Computed values

the study of adsorption in HSE06 (starting from r2SCAN's structures) gives the (110) surface of Gd2Hf2O7 (Fd-3m) an E_ads of H2O (HSE06) of -0.93 eV. the study of adsorption in HSE06 (starting from r2SCAN+rVV10's structures) predicts that a (110)-oriented MgGeAs2 surface (I-42d, no. 122) has an E_ads of H2O (HSE06) of -1.22 eV. the study of adsorption in HSE06 (starting from r2SCAN's structures) predicts that the (0001) surface of PbSb2O6-type CaSb2O6 (P-31m) has an E_ads of H2O (HSE06) of -1.11 eV. the study of adsorption in HSE06 (starting from r2SCAN's structures) gives a (100)-oriented BeZnO2 surface (Pna21, no. 33) an E_ads of H2O (HSE06) of -1.12 eV. the study of adsorption in HSE06 (starting from r2SCAN's structures) predicts that a (010)-oriented SrMo2O12As2 surface (P21/c, no. 14) (slab: large) has an E_ads of H2O (HSE06) of -0.75 eV. the study of adsorption in HSE06 (starting from r2SCAN's structures) predicts that a (11-20)-oriented GaScZn3O6 surface (R3m, no. 160) has an E_ads of H2O (HSE06) of -1.32 eV.